DFT results

Task: estimate the r2SCAN result for Gd3GaO [Pm-3m].
Answer: largest spin moment within a sphere 7.01 μB